Computed values

According to HSE06-D3(BJ) on r2SCAN+rVV10 geometries, a bilayer of BiTeCl (Cl-Bi-Te from the bottom) on BiTeCl (Te-Bi-Cl from the bottom) in AbC BcA stacking (stacking sequence read from the bottom up, capital letters denote anions) (remark: not checked against measurements; sensitive to the layer spacing, which this method didn't relax) has an interlayer sliding energy measured from the AbC AbC registry of -11.80 meV per unit cell. According to RPBE on r2SCAN+rVV10 geometries, a shorted capacitor of wurtzite Al0.67Sc0.33N (0001) on Ti-ended TiN(111) and under W(110) (8 cation planes thick, ordered alloy with zigzag chains of the rarer cation, rock-salt TiN and bcc W strained to fit the film, abrupt single-domain model, polarized toward the top interface) (remark: not checked against measurements; the bottom electrode is strained by up to 5.6%) has an out-of-plane internal field E_int in the film (positive if parallel to the polarization) of 4.3 MV/cm. According to r2SCAN ΔSCF on HSE06 geometries, an Al atom (bonded to 3 N at 1.87 to 1.91 Å; 1.9 Å from the defect's centre; 1.0 Å into the Al0.25Ga0.75N from the interface at the N face (000-1) of GaN) at an N vacancy (charge 0; spin moment 1 μB; 1.6 Å into the Al0.25Ga0.75N from the interface at the N face (000-1) of GaN) in a stack of pseudomorphic Al0.25Ga0.75N/GaN(0001) (remark: atoms' shifts narrowly missed their lab check; one small model of the interface; the alloy is an ordered stand-in; the mean of any spin-split line; includes a move of the unpaired electrons, which photoemission may not show; the frozen core made Al's shifts 12% off in test molecules) has an Al 2p BE shift (reference: mean line position inside defect-free Al0.25Ga0.75N) of -0.05 eV. At the PBE0-D3(BJ) on r2SCAN+rVV10 geometries level, the reaction Si-O + HBr → Si-Br + H-O of one molecule with one Si-O bond in non-crystalline SiO2 of normal mass density from a bond-switching simulation (one typical bond, r = 1.61 Å, θ(Si–O–Si) = 146°, nearest neighbors of attacked Si: 4 O, of leaving O: 2 Si) (remark: not checked against measurements; the glass is a bond-switching model) shows an initial-state energy (molecule next to the bond) referenced to the free gas and the bare glass of 1.09 eV. At the rev-vdW-DF2 level, the band of the antisymmetric C-H stretch of CH3 bonded to Si (6 modes per cell) at the reacting site after the step SiMe3(NMe2) → SiMe3* + NMe2* on pristine Cu(100) (1.0 nm² surface cell) (remark: not checked against measurements; the product may have lower forms) shows a per-cell infrared absorption intensity for light polarized normal to the surface of 16 km/mol. At the r²SCAN level, a N dopant on an O site in monoclinic zirconium dioxide in P2_1/c, no. 14 (at the O site with 3 Zr neighbors (average distance 2.09 Å), spin moment 1 μB in the +4 charge state and 0 μB in the +3 charge state, with the +3 charge state in a metastable structure) (remark: it has rearranged away from the named sites; one charge is never the lowest (negative U)) shows a mass-weighted displacement ΔQ between charge states +4 and +3 of 2.71 amu^½ Å and a max. atomic displacement, +4/+3 of 0.32 Å. At the r2SCAN+rVV10 level, the band of the C-C stretch of CH3 bonded to C (one mode per cell) at the reacting site before the step Et* + H* → C2H6 (earlier: C2H6 dissociates at a bond to H) on pristine Mo(110) (1.1 nm² surface cell) shows a d_avg of the bonds involved in the stretching mode of 1.518 Å, a bond-projected interatomic force constant in Cartesian coordinates of 16.9 eV/Å² and a relative weight of the specified vibration in the band of 79 %. At the r²SCAN level, the C-for-Si substitution at the coincidence interface of TiN(001) on tetragonal MoSi2(110) (substituting for Si 1.0 Å from the interface plane, one solute atom per 1.06 nm², matched at 6:12 surface cells, rotated by 1.7°, TiN strained by 2.7% and -3.8%) (remark: not checked against measurements; an idealized interface, with no sites tried inside the TiN) shows an E_seg vs. substitutional solute in bulk MoSi2 (E_seg < 0: segregation favored) of -1.05 eV. At the LAK on r2SCAN geometries level, a Zn atom (bonded to 4 O; 3.40 Å from the defect) at an O vacancy holding one H (charge -1; as H on metal; the missing O was bonded to 2 Ga and 1 Zn; nearest metals Ga at 1.2 Å, Ga at 1.7 Å, Zn at 2.7 Å, Ga at 3.5 Å and Zn at 3.6 Å) in amorphous gallium zinc oxide with an atomic Ga:Zn ratio of 1:1 (remark: such values missed their lab check; a learned potential made the glass; metals trap two of the electrons) shows a zinc-67 quadrupolar coupling C_Q of 24.0 MHz. At the rev-vdW-DF2 level, the elementary step Al(CH3)3* → Al(CH3)2* + CH3* on Rh(211) in the presence of 7.5 preadsorbed CH3 per nm² (supercell area of 1.07 nm²) (remark: the layer rearranges into a higher form than its reference, and a lower one may exist) shows an Al-C bond length in the transition state (breaking bond) of 2.77 Å, an imaginary frequency of the transition state (magnitude, rigid slab) of 59 cm⁻¹, a q_Bader(ads) at the TS of 0.70 e and a zero-point vibrational energy correction to the forward reaction barrier of 0.05 eV. At the LDA level, polar o-Hf0.5Zr0.5O2 with 6.25% of the cations replaced by Ce ((001) layer under equibiaxial strain of +3%, one Hf15Zr15Ce2O64 special quasi-random cell, domain-wall-free polarization reversal through the tetragonal phase) (remark: not checked against measurements; the tetragonal structure is no minimum here, so the path may pass by others) shows an energy offset of the reversed-polarization state from the starting state, without dopant migration of 2.9 meV per formula unit and a P_s = ΔP/2 along the c axis of 44.1 μC/cm². At the r²SCAN level, a freestanding 1.07-nm-thick (10-11)-oriented thin film of vanadium disilicide in P6_222, no. 180 (23 atomic layers, symmetric Si termination, as-cut d_12 = 0.60 Å to the subsurface Si layer, T = 300 K, I ∥ [11-2-3]) (remark: not checked against measurements; magnetic here, unlike the bulk, perhaps spuriously; functionals differ widely on its moments) shows a ballistic Landauer conductance per width of 3.29 G₀/nm, a Sharvin conductance per unit area of 0.237 ×10¹⁵ S/m², a Sharvin conductance per unit area relative to the bulk value of 0.540, a bulk-normalized conductivity (CRTA, same τ as bulk) of 0.272 and a majority-spin fraction of the ballistic conductance of 44 %. At the harmonic transition-state theory on rev-vdW-DF2 level, the reaction TiCpCl3* → Ti(cyclo[CCHCHCHCH])Cl3* + H* on Al-terminated Al3Ti(110) precovered with 5.0 C2H5 per nm² (supercell area of 1.4 nm²) (remark: this method missed its lab check on clean surfaces' barriers; the layer rearranges into a higher form than its reference, and a lower one may exist; may be too fast, as any rise to the separated fragments isn't counted) shows a log10 of the forward rate constant in s⁻¹ at 200 °C of -11.5, a log10 of the forward rate constant in s⁻¹ at 300 °C of -7.4, a log10 of the forward rate constant in s⁻¹ at 400 °C of -4.5 and a base-10 logarithm of the reaction probability per incident gas molecule at 300 °C, if not blocked by the layer of -21.0. At the HSE06 level, a regular hafnium–oxygen bond near the interface of HfO2 on silicon(001) (1.7 Å into the amorphous HfO2 from interface 1, the upper (001) face of Si against HfO2, total charge 0, reaction: among the atoms of Hf-O + H2O, a step that breaks Si-O, Hf-O and O-H and forms Si-O, Si-O and O-H) (remark: one path at one site in one model; a more direct path may be much lower; more than one step, with one saddle converged; not checked against measurements) shows a barrier for the forward reaction of 1.51 eV. At the optB88-vdW//rev-vdW-DF2 level, the reaction Cu(P(CH3)3)(Cp)* → Cu(cyclo[CCHCHCHCH])(P(CH3)3)* + H* on Al/Cu-terminated η2-CuAl(001) (axes b < c < a) (remark: this method puts whole depositions too far uphill) shows an energy change of the surface reaction, each species adsorbed on its own of -0.54 eV. At the PBEsol level, the band of the symmetric N-C stretch of CH3 bonded to N (3 modes per cell) at the reacting site after the step O-H* + Hf(NMe2)4 → O-Hf(NMe2)3* + HNMe2 on Ge(100)-2×1 saturated with one OH and one H per dimer (OH groups aligned on one side of the row) (1.3 nm² surface cell) (remark: another conformer than in r2SCAN+rVV10; the product may have lower forms) shows a d_avg of the bonds involved in the stretching mode of 1.449 Å.